First-principles data

Calculations on an O atom (bonded to 1 In and 2 Ga; 3.11 Å from the defect) at interstitial H (charge -1; as H on metal; nearest metals Ga at 1.6 Å, Zn at 2.9 Å, Ga at 3.2 Å, In at 3.2 Å and Ga at 3.3 Å) in amorphous InGaZnO4 with LAK on r2SCAN geometries (remark: such values missed their lab check; a learned potential made the glass; usually not the lowest form at this charge) yield a ¹⁷O C_Q of -3.99 MHz.